Relaxed structures from a DFT study of interstitial Ni at the C core of the Frank partial of vacancy type in SiC (P63mc)

They can include metastable forms and reference structures, such as a clean host or a free molecule. Learned potentials proposed many of the starting structures, and made any amorphous part.

The defect in the dipole's cell (C360NiSi360, charge +2), relaxed in r2SCAN:
721
Lattice="15.9459 -19.0004 0.0069 16.0182 19.0004 0.1043 0 0 12.3107" pbc="T T T"
Si 19.475 -8.423 0.05
C 14.209 -6.495 0.038
C 10.724 -3.72 0.038
C 5.35 4.929 0.036
Si 21.259 -10.861 0.054
C 21.255 -8.982 0.055
C 19.488 -6.54 0.066
Si 15.994 -5.932 0.057
Si 21.243 -5.86 0.071
C 16.046 -4.062 0.085
C 21.262 -3.996 0.088
Si 17.81 -3.438 0.096
Si 12.568 -3.349 0.075
C 17.889 -1.565 0.131
C 12.702 -1.52 0.145
Si 16.153 -0.938 0.13
Si 21.367 -0.913 0.141
C 8.973 2.861 0.102
C 14.292 3.405 0.129
C 19.49 3.42 0.142
Si 10.731 3.746 0.121
Si 21.246 3.986 0.139
Si 16.033 4.055 0.129
C 10.683 5.601 0.099
Si 7.105 5.768 0.069
C 21.272 5.847 0.102
C 16.008 5.927 0.11
Si 12.458 6.374 0.103
Si 17.769 6.568 0.107
C 7.123 7.666 0.064
C 12.467 8.251 0.088
C 17.767 8.462 0.088
Si 10.661 8.684 0.079
Si 15.991 9.076 0.086
C 10.665 10.563 0.063
Si 10.993 -0.885 0.179
C 11.033 0.905 0.22
C 16.132 0.927 0.156
Si 14.4 1.547 0.153
Si 19.543 1.55 0.203
C 21.278 0.915 0.29
Si 9.219 1.021 0.29
Si 6.279 0.298 1.227
C 25.258 0.461 1.349
Si 7.98 -5.234 1.447
C 8.009 -3.315 1.375
Si 4.452 -2.3 1.442
C 4.46 -0.339 1.416
C 16.76 -16.745 1.507
C 18.601 -14.18 1.549
C 13.226 -14.038 1.513
Si 15.021 -13.484 1.53
C 9.729 -11.105 1.519
Si 13.284 -10.827 1.54
C 7.947 -8.396 1.498
Si 11.522 -8.16 1.532
C 11.535 -6.277 1.54
C 6.174 -5.675 1.482
C 2.63 -2.896 1.466
Si 24.233 -1.103 1.538
Si 0.753 0.332 1.475
Si 27.18 0.53 1.49
C 6.317 2.333 1.511
Si 2.627 2.904 1.514
Si 20.378 -13.468 1.571
C 15.039 -11.568 1.551
C 20.392 -11.557 1.587
Si 18.599 -10.977 1.573
C 18.599 -9.085 1.583
C 13.271 -8.936 1.551
C 23.928 -8.742 1.601
Si 16.832 -8.452 1.576
Si 22.122 -8.295 1.598
C 16.853 -6.566 1.594
C 22.124 -6.431 1.608
Si 18.619 -5.933 1.607
Si 13.356 -5.844 1.574
Si 23.871 -5.707 1.6
C 18.658 -4.062 1.63
C 13.418 -3.994 1.607
C 23.851 -3.888 1.596
Si 15.204 -3.424 1.626
Si 20.407 -3.402 1.634
Si 9.835 -3.03 1.575
Si 25.503 -2.975 1.593
C 29.111 -2.935 1.575
C 30.877 -0.305 1.569
C 27.359 2.519 1.574
Si 29.176 3.027 1.594
Si 8.027 3.324 1.616
Si 23.873 3.796 1.577
C 8.02 5.224 1.614
C 23.929 5.642 1.589
C 13.37 5.839 1.645
C 18.638 5.929 1.649
Si 25.75 5.997 1.605
Si 9.776 6.103 1.631
Si 15.127 6.536 1.645
Si 20.412 6.503 1.639
C 9.796 7.982 1.62
Si 7.982 8.385 1.604
C 15.123 8.421 1.628
C 20.415 8.387 1.62
Si 23.993 8.711 1.607
Si 13.33 8.941 1.623
Si 18.655 9.073 1.623
C 13.321 10.84 1.606
C 18.644 10.976 1.609
Si 11.513 11.299 1.6
Si 22.207 11.406 1.604
Si 16.859 11.631 1.605
C 11.5 13.213 1.59
C 16.846 13.556 1.59
Si 13.219 14.087 1.585
Si 18.641 14.172 1.586
Si 14.966 16.755 1.572
C 15.303 -1.56 1.664
C 20.502 -1.543 1.673
Si 13.585 -0.923 1.671
Si 18.745 -0.937 1.675
C 13.589 0.92 1.696
C 18.7 0.926 1.73
Si 11.862 1.507 1.717
Si 16.965 1.56 1.7
C 11.68 3.317 1.665
C 16.893 3.436 1.673
C 22.088 3.357 1.682
Si 13.416 3.991 1.665
Si 18.641 4.053 1.676
C 9.971 -1.195 1.755
Si 22.167 1.513 1.87
C 8.771 -0.11 1.96
C 7.337 -0.578 2.458
Si 24.476 1.273 2.833
Si 7.191 -2.521 2.872
C 14.031 -16.69 3.027
Si 15.855 -16.089 3.046
Si 8.857 -7.872 3.032
C 8.851 -5.969 3.001
Si 5.322 -4.958 3.016
C 5.361 -2.995 2.984
C 1.716 -0.317 3.004
Si 3.545 0.329 2.981
C 3.57 2.258 3.044
Si 5.362 2.983 3.043
C 15.904 -14.167 3.069
Si 17.697 -13.54 3.087
Si 12.375 -13.3 3.054
C 17.713 -11.626 3.106
C 12.382 -11.388 3.074
Si 15.938 -10.965 3.095
Si 21.261 -10.865 3.13
Si 10.637 -10.58 3.06
C 15.94 -9.072 3.108
C 21.256 -8.985 3.133
C 10.606 -8.689 3.065
Si 14.185 -8.372 3.096
Si 19.476 -8.425 3.128
Si 24.802 -8.036 3.141
C 14.209 -6.495 3.113
C 19.488 -6.541 3.144
C 24.805 -6.167 3.138
Si 15.995 -5.932 3.134
Si 21.243 -5.86 3.149
Si 10.684 -5.595 3.075
Si 26.526 -5.267 3.135
C 10.736 -3.728 3.107
Si 12.582 -3.354 3.147
Si 22.998 -3.314 3.134
C 26.498 -3.338 3.13
Si 28.158 -2.333 3.109
C 23.162 -1.418 3.107
C 28.056 -0.271 3.055
Si 29.947 0.357 3.099
C 24.693 3.091 3.096
Si 26.537 3.322 3.12
C 5.363 4.913 3.092
C 26.597 5.243 3.142
Si 7.109 5.767 3.141
Si 23.071 6.321 3.138
C 7.124 7.664 3.141
C 23.074 8.196 3.144
C 10.666 10.563 3.141
C 21.307 10.842 3.144
C 15.977 10.981 3.147
Si 14.177 11.552 3.142
Si 19.541 11.58 3.144
C 14.152 13.494 3.126
C 19.538 13.509 3.13
Si 15.931 14.188 3.125
C 15.908 16.12 3.112
Si 17.727 16.753 3.109
C 16.047 -4.063 3.161
C 21.261 -3.996 3.166
Si 17.81 -3.438 3.173
C 17.89 -1.566 3.208
C 12.746 -1.529 3.211
Si 11.06 -0.886 3.23
Si 16.156 -0.939 3.208
Si 21.366 -0.913 3.219
C 16.135 0.926 3.238
Si 14.405 1.546 3.235
C 8.991 2.872 3.176
C 14.292 3.405 3.21
C 19.489 3.42 3.22
Si 10.749 3.757 3.197
Si 21.246 3.986 3.216
Si 16.034 4.054 3.209
C 10.687 5.606 3.176
C 21.272 5.847 3.179
C 16.008 5.927 3.188
Si 12.462 6.378 3.18
Si 17.769 6.568 3.184
C 12.469 8.252 3.166
C 17.767 8.461 3.165
Si 10.662 8.685 3.157
Si 21.32 8.946 3.154
Si 15.992 9.076 3.164
C 11.11 0.907 3.271
Si 9.33 1.064 3.327
Si 19.541 1.55 3.282
C 21.276 0.915 3.369
Si 6.29 0.458 4.254
C 25.258 0.461 4.426
Si 8.001 -5.287 4.525
C 8.042 -3.362 4.46
C 2.643 -2.893 4.545
Si 4.471 -2.32 4.514
C 4.524 -0.335 4.517
Si 0.781 0.333 4.546
C 16.775 -16.746 4.581
C 18.609 -14.187 4.623
C 13.227 -14.038 4.59
Si 15.021 -13.484 4.607
Si 20.391 -13.49 4.645
C 15.04 -11.568 4.628
C 9.73 -11.107 4.596
Si 18.602 -10.983 4.649
Si 13.285 -10.828 4.617
C 13.273 -8.937 4.628
C 7.949 -8.404 4.572
Si 11.525 -8.165 4.609
C 11.539 -6.284 4.616
C 6.18 -5.688 4.561
Si 9.872 -3.053 4.647
Si 24.233 -1.103 4.615
C 30.893 -0.303 4.641
Si 27.18 0.531 4.567
C 6.316 2.382 4.576
Si 2.645 2.897 4.589
Si 14.972 16.757 4.648
C 20.397 -11.571 4.661
C 18.601 -9.088 4.661
C 23.928 -8.743 4.679
Si 16.833 -8.454 4.653
Si 22.122 -8.296 4.675
C 16.853 -6.567 4.672
C 22.124 -6.431 4.685
Si 18.618 -5.933 4.685
Si 13.358 -5.847 4.652
Si 23.871 -5.707 4.677
C 18.657 -4.062 4.708
C 13.422 -3.997 4.685
C 23.85 -3.888 4.674
Si 15.207 -3.425 4.704
Si 20.406 -3.402 4.712
Si 25.503 -2.975 4.67
C 29.115 -2.933 4.652
C 15.309 -1.561 4.745
C 27.359 2.519 4.651
Si 29.177 3.028 4.67
Si 8.036 3.336 4.692
C 11.677 3.314 4.75
Si 23.873 3.796 4.654
Si 13.415 3.989 4.746
C 8.023 5.226 4.69
C 23.929 5.642 4.666
C 13.369 5.837 4.724
C 18.637 5.929 4.727
Si 25.75 5.996 4.683
Si 9.777 6.105 4.709
Si 15.126 6.535 4.723
Si 20.412 6.502 4.716
C 9.797 7.982 4.698
Si 7.983 8.384 4.681
C 15.123 8.42 4.706
C 20.416 8.385 4.697
Si 23.993 8.706 4.683
Si 13.331 8.941 4.702
Si 18.654 9.07 4.7
C 13.322 10.84 4.684
C 18.643 10.972 4.684
Si 11.514 11.3 4.678
Si 22.208 11.392 4.681
Si 16.86 11.63 4.683
C 11.501 13.214 4.667
C 16.848 13.558 4.668
Si 13.221 14.088 4.662
Si 18.643 14.169 4.664
C 20.5 -1.543 4.751
C 10.067 -1.216 4.791
Si 13.593 -0.927 4.755
Si 18.744 -0.938 4.755
C 13.59 0.916 4.784
C 18.699 0.926 4.81
Si 11.864 1.504 4.806
Si 16.964 1.559 4.782
C 16.892 3.435 4.752
C 22.088 3.358 4.76
Si 18.64 4.052 4.754
C 8.943 -0.135 4.853
Si 22.167 1.513 4.947
C 7.621 -0.373 5.238
Si 24.476 1.273 5.91
Si 7.242 -2.846 6.036
C 14.033 -16.69 6.101
Si 15.858 -16.089 6.119
C 15.906 -14.168 6.143
Si 12.376 -13.301 6.131
Si 10.639 -10.585 6.138
C 10.611 -8.696 6.144
Si 8.862 -7.891 6.111
C 8.861 -6 6.084
Si 5.309 -5.014 6.104
C 5.335 -3.043 6.076
C 1.727 -0.316 6.083
C 28.058 -0.27 6.128
Si 3.56 0.339 6.086
C 3.58 2.256 6.13
Si 17.699 -13.542 6.161
C 17.714 -11.628 6.181
C 12.384 -11.39 6.152
Si 15.939 -10.966 6.172
Si 21.262 -10.867 6.204
C 15.94 -9.073 6.186
C 21.256 -8.986 6.209
Si 14.185 -8.373 6.174
Si 19.476 -8.425 6.205
Si 24.802 -8.036 6.218
C 14.208 -6.496 6.193
C 19.488 -6.541 6.222
C 24.806 -6.167 6.215
Si 15.994 -5.933 6.213
Si 21.243 -5.86 6.226
Si 10.689 -5.61 6.154
Si 26.526 -5.267 6.212
C 16.045 -4.063 6.242
C 21.261 -3.996 6.244
C 10.748 -3.745 6.184
Si 12.589 -3.361 6.227
Si 22.998 -3.314 6.211
C 26.499 -3.338 6.207
Si 28.159 -2.333 6.184
C 23.162 -1.418 6.185
Si 29.949 0.358 6.17
Si 5.376 2.956 6.159
C 24.693 3.091 6.173
Si 26.537 3.322 6.197
C 5.371 4.898 6.179
C 26.597 5.243 6.219
Si 7.111 5.764 6.222
Si 23.071 6.321 6.216
C 7.125 7.662 6.219
C 23.076 8.195 6.222
C 12.468 8.25 6.243
C 17.767 8.461 6.243
Si 10.661 8.685 6.235
Si 21.32 8.941 6.232
Si 15.991 9.075 6.242
C 10.666 10.563 6.218
C 21.305 10.835 6.222
C 15.977 10.98 6.225
Si 14.177 11.551 6.22
Si 19.535 11.567 6.223
C 14.153 13.494 6.204
C 19.525 13.492 6.209
Si 15.932 14.187 6.204
C 15.91 16.121 6.189
Si 17.729 16.755 6.188
Si 17.809 -3.438 6.252
C 17.888 -1.566 6.289
C 12.749 -1.535 6.293
Si 11.062 -0.902 6.328
Si 16.153 -0.94 6.292
Si 21.365 -0.913 6.297
C 11.063 0.893 6.35
C 16.131 0.925 6.321
Si 14.4 1.544 6.322
C 8.96 2.853 6.26
C 14.29 3.403 6.291
C 19.489 3.42 6.298
Si 10.736 3.749 6.279
Si 21.246 3.986 6.294
Si 16.032 4.053 6.288
C 10.681 5.6 6.256
C 21.272 5.847 6.257
C 16.007 5.926 6.266
Si 12.458 6.374 6.259
Si 17.769 6.567 6.263
Ni 6.404 -0.885 6.435
C 21.277 0.915 6.447
Si 9.265 1.035 6.445
Si 19.542 1.55 6.36
C 25.26 0.461 7.503
C 6.177 -5.706 7.646
Si 8.011 -5.348 7.63
C 8.072 -3.488 7.575
C 2.623 -2.902 7.628
Si 4.438 -2.335 7.641
C 4.458 -0.354 7.64
Si 0.761 0.333 7.617
Si 27.181 0.531 7.643
C 16.769 -16.746 7.655
C 18.607 -14.184 7.7
C 13.228 -14.039 7.667
Si 15.023 -13.484 7.684
Si 20.385 -13.476 7.72
C 15.041 -11.569 7.705
C 20.395 -11.563 7.735
C 9.731 -11.108 7.675
Si 18.601 -10.98 7.725
Si 13.285 -10.828 7.695
C 18.6 -9.086 7.738
C 13.273 -8.938 7.707
Si 16.832 -8.453 7.731
C 7.951 -8.405 7.657
Si 11.524 -8.167 7.69
C 11.537 -6.285 7.701
Si 13.357 -5.847 7.734
Si 9.88 -3.081 7.727
Si 25.503 -2.975 7.747
C 29.112 -2.934 7.728
Si 24.233 -1.103 7.692
C 30.882 -0.304 7.713
C 6.302 2.424 7.743
C 27.36 2.519 7.727
Si 2.638 2.9 7.669
Si 29.178 3.027 7.746
Si 23.873 3.796 7.732
C 23.929 5.642 7.745
C 11.5 13.213 7.745
C 16.844 13.554 7.747
Si 13.219 14.087 7.74
Si 18.636 14.163 7.747
Si 14.967 16.755 7.724
C 23.928 -8.742 7.756
Si 22.122 -8.296 7.752
C 16.852 -6.566 7.75
C 22.124 -6.432 7.762
Si 18.618 -5.933 7.762
Si 23.871 -5.707 7.754
C 18.656 -4.062 7.787
C 13.418 -3.997 7.771
C 23.851 -3.888 7.751
Si 15.203 -3.425 7.786
Si 20.406 -3.402 7.79
C 15.298 -1.56 7.829
C 20.5 -1.543 7.829
Si 13.577 -0.93 7.844
Si 18.743 -0.937 7.834
Si 8.026 3.339 7.798
C 11.666 3.306 7.828
C 16.893 3.435 7.83
C 22.089 3.358 7.838
Si 13.407 3.984 7.825
Si 18.64 4.052 7.832
C 8.023 5.229 7.773
C 13.365 5.834 7.802
C 18.637 5.928 7.805
Si 25.75 5.995 7.761
Si 9.775 6.104 7.791
Si 15.124 6.533 7.801
Si 20.412 6.502 7.795
C 9.797 7.982 7.776
Si 7.983 8.385 7.759
C 15.122 8.419 7.783
C 20.416 8.385 7.777
Si 23.994 8.704 7.764
Si 13.329 8.94 7.779
Si 18.654 9.069 7.78
C 13.321 10.839 7.761
C 18.643 10.971 7.767
Si 11.513 11.299 7.756
Si 22.202 11.382 7.764
Si 16.858 11.628 7.762
C 10.038 -1.24 7.863
C 13.563 0.914 7.863
C 18.699 0.926 7.888
Si 11.826 1.493 7.896
Si 16.964 1.559 7.861
C 8.844 -0.182 7.954
Si 22.168 1.513 8.024
C 7.485 -0.742 8.107
Si 6.133 0.569 8.215
Si 7.231 -2.583 8.987
Si 24.477 1.273 8.987
C 5.371 -2.988 9.149
C 14.03 -16.691 9.178
Si 15.854 -16.09 9.197
C 15.905 -14.167 9.221
Si 17.698 -13.539 9.24
Si 12.377 -13.302 9.209
C 12.384 -11.39 9.23
Si 15.939 -10.965 9.249
Si 10.639 -10.585 9.217
C 10.61 -8.696 9.225
Si 8.861 -7.89 9.203
C 8.859 -6.002 9.186
Si 10.685 -5.606 9.243
Si 5.325 -4.965 9.18
C 1.662 -0.321 9.16
C 28.055 -0.271 9.206
Si 3.46 0.318 9.187
Si 29.944 0.357 9.248
C 3.556 2.262 9.21
C 17.714 -11.625 9.259
Si 21.259 -10.864 9.284
C 15.939 -9.072 9.264
C 21.255 -8.984 9.287
Si 14.184 -8.372 9.253
Si 19.475 -8.424 9.282
Si 24.802 -8.036 9.296
C 14.208 -6.495 9.273
C 19.488 -6.541 9.299
C 24.805 -6.167 9.293
Si 15.993 -5.932 9.291
Si 21.243 -5.86 9.304
Si 26.525 -5.267 9.29
C 16.044 -4.062 9.321
C 21.262 -3.996 9.321
C 10.737 -3.739 9.279
Si 12.576 -3.357 9.313
Si 17.808 -3.438 9.33
Si 22.999 -3.314 9.288
C 26.498 -3.339 9.284
Si 28.157 -2.334 9.262
C 23.163 -1.418 9.262
C 8.956 2.838 9.34
Si 5.338 3.048 9.268
C 24.693 3.091 9.251
Si 26.538 3.321 9.274
C 5.349 4.95 9.269
C 26.597 5.242 9.297
C 10.679 5.596 9.334
Si 7.108 5.774 9.304
C 21.272 5.847 9.336
C 16.006 5.926 9.343
Si 23.071 6.321 9.295
Si 12.455 6.372 9.337
Si 17.768 6.567 9.341
C 7.124 7.669 9.297
C 12.467 8.249 9.321
C 23.075 8.195 9.302
C 17.767 8.46 9.322
Si 10.661 8.684 9.313
Si 21.32 8.942 9.314
Si 15.991 9.074 9.32
C 10.665 10.563 9.296
C 21.305 10.835 9.306
C 15.975 10.979 9.303
Si 14.175 11.55 9.298
Si 19.541 11.578 9.302
C 14.149 13.491 9.282
C 19.538 13.508 9.286
Si 15.926 14.184 9.283
C 15.896 16.115 9.268
Si 17.706 16.748 9.27
C 17.885 -1.565 9.367
C 12.713 -1.528 9.383
Si 11.006 -0.904 9.415
Si 16.149 -0.939 9.37
Si 21.367 -0.913 9.374
C 11.012 0.888 9.44
C 16.125 0.926 9.396
Si 14.39 1.544 9.397
Si 19.544 1.55 9.437
C 14.288 3.403 9.365
C 19.49 3.42 9.375
Si 10.723 3.739 9.36
Si 21.247 3.986 9.372
Si 16.031 4.053 9.364
C 21.279 0.916 9.524
Si 9.192 0.978 9.518
C 8.015 -3.334 10.606
Si 6.062 0.458 10.596
C 25.259 0.461 10.581
C 16.758 -16.745 10.737
C 13.227 -14.039 10.745
C 7.946 -8.404 10.738
C 6.176 -5.682 10.719
Si 7.985 -5.252 10.687
C 2.622 -2.899 10.698
Si 4.44 -2.293 10.695
C 4.343 -0.338 10.717
Si 0.741 0.332 10.708
Si 27.18 0.53 10.721
C 18.6 -14.179 10.78
Si 15.022 -13.484 10.762
Si 20.376 -13.461 10.813
C 15.04 -11.568 10.783
C 20.391 -11.553 10.821
C 9.73 -11.107 10.753
Si 18.598 -10.975 10.805
Si 13.285 -10.828 10.773
C 18.598 -9.084 10.816
C 13.272 -8.937 10.785
C 23.927 -8.741 10.834
Si 16.832 -8.452 10.809
Si 22.122 -8.295 10.83
Si 11.524 -8.163 10.769
C 16.853 -6.566 10.828
C 22.124 -6.431 10.84
C 11.537 -6.281 10.782
Si 18.619 -5.933 10.84
Si 13.356 -5.844 10.813
Si 23.871 -5.707 10.832
C 13.416 -3.994 10.85
C 23.851 -3.888 10.829
Si 9.836 -3.036 10.81
Si 25.503 -2.975 10.825
C 29.108 -2.936 10.808
Si 24.234 -1.104 10.77
C 30.87 -0.306 10.797
C 6.268 2.419 10.803
C 27.36 2.519 10.805
Si 2.624 2.903 10.754
Si 29.177 3.027 10.825
Si 23.874 3.796 10.81
C 8.018 5.225 10.849
C 23.929 5.642 10.823
Si 25.75 5.996 10.839
Si 7.982 8.386 10.838
Si 23.992 8.706 10.844
C 13.321 10.839 10.839
C 18.643 10.975 10.842
Si 11.513 11.299 10.833
Si 22.207 11.4 10.84
Si 16.858 11.63 10.839
C 11.499 13.213 10.823
C 16.844 13.554 10.823
Si 13.217 14.086 10.818
Si 18.637 14.171 10.821
Si 14.961 16.753 10.804
C 18.658 -4.062 10.863
Si 15.201 -3.423 10.864
Si 20.407 -3.402 10.867
C 15.291 -1.558 10.905
C 20.501 -1.543 10.906
Si 13.567 -0.925 10.918
Si 18.745 -0.937 10.909
C 13.557 0.918 10.937
Si 16.965 1.561 10.934
Si 8.013 3.324 10.867
C 11.668 3.306 10.901
C 16.894 3.436 10.905
C 22.089 3.358 10.916
Si 13.407 3.984 10.899
Si 18.641 4.053 10.909
C 13.366 5.834 10.879
C 18.637 5.929 10.882
Si 9.772 6.102 10.867
Si 15.124 6.533 10.878
Si 20.412 6.502 10.873
C 9.796 7.981 10.853
C 15.122 8.419 10.861
C 20.415 8.386 10.855
Si 13.329 8.94 10.857
Si 18.655 9.072 10.857
C 9.95 -1.197 10.975
C 18.7 0.927 10.963
Si 11.814 1.491 10.966
C 8.735 -0.087 11.148
Si 22.168 1.513 11.102
C 7.264 -0.549 11.624
Si 7.173 -2.498 12.076
Si 24.477 1.273 12.066
C 8.845 -5.961 12.244
Si 5.318 -4.951 12.25
C 5.347 -2.991 12.217
C 1.663 -0.318 12.248
C 14.028 -16.691 12.259
Si 15.85 -16.089 12.278
C 15.902 -14.167 12.301
Si 17.694 -13.538 12.32
Si 12.376 -13.3 12.287
C 17.712 -11.624 12.339
C 12.382 -11.388 12.307
Si 15.937 -10.964 12.328
Si 10.636 -10.579 12.294
C 15.939 -9.072 12.341
C 10.604 -8.687 12.3
Si 14.185 -8.372 12.33
Si 8.854 -7.866 12.271
Si 10.676 -5.589 12.313
Si 28.156 -2.335 12.342
C 23.163 -1.418 12.34
C 28.053 -0.272 12.287
Si 3.468 0.329 12.251
Si 29.941 0.356 12.332
C 3.546 2.264 12.29
Si 5.344 3.001 12.326
C 24.693 3.091 12.329
C 15.898 16.116 12.345
Si 17.712 16.752 12.345
Si 24.802 -8.035 12.374
C 24.805 -6.167 12.371
Si 26.525 -5.267 12.368
Si 22.999 -3.314 12.366
C 26.497 -3.339 12.363
Si 26.538 3.321 12.353
C 26.597 5.243 12.375
Si 23.071 6.321 12.373
C 23.074 8.195 12.38
Si 21.32 8.948 12.39
C 21.306 10.843 12.38
C 15.976 10.98 12.38
Si 14.176 11.55 12.375
Si 19.541 11.582 12.378
C 14.15 13.492 12.359
C 19.534 13.509 12.362
Si 15.928 14.185 12.359
